compound  space group  system  method  remark  result
dissociation of adsorbed N2H4 into adsorbed NH2NH and H on Ru(10-15) with 1.8 preadsorbed Cp ligands per nm²  -  surface cell area 1.69 nm²  rev-vdW-DF2  -  N-H separation at the saddle point for the dissociating bond 1.49 angstrom; modulus of the imaginary harmonic frequency of the transition structure on a rigid slab 1161 cm⁻¹; net QTAIM charge on the adsorbate in the transition state -0.19 e; zero-point energy correction to the forward activation energy -0.25 eV
wolfram  Im-3m  random substitution of tungsten by argon, N_defects/N_sites = 6.0/100, static ions, directional average  LDA + Kubo-Greenwood on PBEsol geometries  spin-orbit coupling, which is left out, would probably raise it  residual electrical resistivity 67.4 μΩ·cm; residual electrical resistivity normalized by defect concentration 11 μΩ cm per % of sites
amorphous In-Ga oxide (In:Ga = 1:2)  -  O atom (neighbours Ga at 1.84 Å (which has 5 O), Ga at 1.90 Å (5 O), In at 2.12 Å (6 O)), defect-free, quenched sample 4, 1 eV broadening, energy scale calibrated to ZnO's measured peak  r2SCAN with half a core hole  such values missed their lab check; a learned potential made the glass  onset energy of the oxygen K-edge NEXAFS spectrum at the 0.25 Mb level 532.24 eV; O K-edge XAS centroid (528–548 eV) 539.42 eV; O K-edge XANES peak energy (peak 1 of 2) 535.1 eV; O K-edge XAS peak position (peak 2 of 2) 540.6 eV
the gas-phase dissociation AlCl2(dmae)⁺ → AlCl2 + dmae⁺ (rearranged)  -  dmae: 2-dimethylaminoethoxo  ωB97M-V//ωB97X-D3(BJ)  not checked against measurements  ΔE of dissociation at 0 K 1.57 eV
elementary step SiIOCH(CH3)2* → CH3CH(CH3)O* + SiI* on Ti5Si3(0001) with mixed Si/Ti termination  -  -  rev-vdW-DF2  not checked against measurements; the program warned about an electronic state  energy of reaction with all species adsorbed separately -0.75 eV
reaction Co(acac)2* → Co(acac)* + acac* on Co/Si-terminated CoSi(100) precovered with 10.2 H per nm²  -  1.56 nm² cell, acac: acetylacetonate  harmonic transition-state theory on RPBE//rev-vdW-DF2  DFT didn't follow the whole path; may be too fast, as any rise to the separated fragments isn't counted; the reactant is unbound in this method, so this means little  base-10 logarithm of the forward reaction rate constant in s⁻¹ at 200 °C 1.5; base-10 logarithm of the forward reaction rate constant in s⁻¹ at 300 °C 3.8; base-10 logarithm of the forward reaction rate constant in s⁻¹ at 400 °C 5.4
aqueous reaction H7FO6Si5 (SMILES F[Si]12O[SiH2]O[SiH](O[SiH2]O1)O[SiH2]O2) + H3PO4 → H10FO10PSi5 (SMILES O=P(O)(O)O[Si]1(F)O[SiH2]O[SiH](O[SiH2]O)O[SiH2]O1)  -  in pure water, 1 M undissociated molecules, continuum solvation only  r2SCAN-D4/SMD//B3LYP-D4  checked against only a few measurements  Gibbs free energy of reaction at 25 °C 12.3 kJ/mol
reaction TaH(NH3)Cp2* → TaH(NH2)Cp2* + H* on N-terminated ε-TaN(10-11)  -  -  rev-vdW-DF2  -  N-H separation at the saddle point for the dissociating bond 1.50 angstrom; modulus of the imaginary harmonic frequency of the transition structure on a rigid slab 1280 cm⁻¹; net QTAIM charge on the adsorbate in the transition state -1.31 e; zero-point energy correction to the forward activation energy -0.21 eV
an antiparallel bilayer of PtS2 sliding from AbC AcB to AbC BaC stacking  -  sites lettered from the bottom, anions in capitals  optB86b-vdW  not checked against measurements; this method probably binds layers somewhat too strongly  Eb 23.44 meV/Å²; interlayer sliding barrier 24.70 meV per unit cell; areal sliding energy barrier 2.271 meV/Å²
MoH2Cp2 adsorbed on Mo(110) precovered with 11.4 H per nm²  -  surface cell area 1.75 nm²  RPBE//rev-vdW-DF2  the same calculation in rev-vdW-DF2 missed its lab check on clean surfaces; an adsorbate's ring lies on the surface, and has nearly left its metal; an adsorbed state may be short-lived; it may split as it lands  ΔΔE_ads vs. clean surface (positive = weaker binding) 1.12 eV
hydroxylated m-ZrO2(-111) (4.5 μ-OH per nm²)  -  band of the bend of OH bonded to Hf and two Zr (the lower in wavenumber of 2 such; one mode per cell) at the reacting site after the step O-HfCl3* + H2O → O-HfCl2(OH)* + HCl (earlier: HfCl4 binds at O-H and loses Cl as HCl), cell area 1.3 nm²  GGA-PBEsol  not checked against measurements; the product may have lower forms  IR intensity per cell with the field normal to the surface 35 km/mol
(001)-(2×1) surface of Ge, clean away from the reaction site  -  reaction NH* → N* + H* (decomposition of an adsorbed fragment; the group's H moves to a surface Ge atom that is two bonds from its site) bridging the two atoms of one dimer (Ge and Ge), 2.56 nm² surface cell  rev-vdW-DF2//r2SCAN+rVV10  r2SCAN+rVV10 missed its lab check on barriers; a state with two lone dangling bonds may have a lower, spin-polarized form; other bonds change too; the forward barrier counts from a state in which a bond has already changed; the surface rearranged as it relaxed  activation energy from the start of the reaction path 2.01 eV
c-boron nitride  -  boron-site titanium, charge 0, spin 1/2, about D2d symmetry, nucleus: B with 4 N at 1.56 to 1.57 Å, 3.61 Å from the atom with the most spin, mean of 4 alike  DD-PBE0 on HSE06 geometries  -  a_iso(¹¹B) 0.14 MHz; dipolar hyperfine coupling T of ¹¹B (A∥ = a_iso + 2T) 0.59 MHz; nuclear quadrupole coupling constant of ¹¹B -0.05 MHz; spin density integrated over the atom's Voronoi cell 0.000 electrons
one Ga atom on free-standing monolayer 1H-MoSe2 with a vacancy of one Mo and all its six Se neighbours  -  where it lands  r2SCAN+rVV10  -  Bader partial charge of gallium -0.11 e; Hirshfeld spin moment of Ga 0.03 Bohr magnetons; net spin moment 1 Bohr magnetons; nearest-neighbor Ga–Mo distance 3.00 angstrom
amorphous InGaZnO4 with 6.9 OH per nm²  -  band of the antisymmetric Si-Cl stretch of Cl bonded to Si (2 modes per cell) at the reacting site after the step O-Si(SiCl3)Cl2* + H2O → O-Si(SiCl3)Cl(OH)* + HCl (earlier: Si2Cl6 binds at O-H and loses Cl as HCl; SiCl3 = trichlorosilyl), 1.2 nm² cell  r2SCAN+rVV10  such values missed their lab check in r2SCAN+rVV10; one small patch, and a learned potential made the glass; the product may have lower forms  harmonic band position averaged over modes with intensities as weights 577 cm⁻¹; harmonic vibrational frequency upon H-to-D isotopic substitution 578 cm⁻¹
hydroxylated monoclinic HfO2 (-111) facet with 2.3 terminal OH and 2.3 μ-OH groups per nm²  -  C atom (in C8H19N2OW; bonded to N and 3 C; one of 2 alike) of the adsorbed product of the step O-W(NtBu)2(NMe2)* + H2O → O-W(NtBu)2(OH)* + HNMe2 (earlier: W(NtBu)2(NMe2)2 binds at O-H and loses NMe2 as HNMe2), at a coverage of 0.76/nm²  HSE06 ΔSCF on r2SCAN+rVV10 geometries  its lab check passed, but had no case like this; the product may have lower forms  binding energy Eb of the carbon 1s level with respect to the vacuum level of the surface without adsorbates (calibrated to one measured line) 291.07 eV